DFT results

We ran HSEsol on Bi2Sn3Te6 (bismuth tin telluride) (space group R-3m, no. 166) and found that its magnetic moment per atom is 0.00 μB/atom.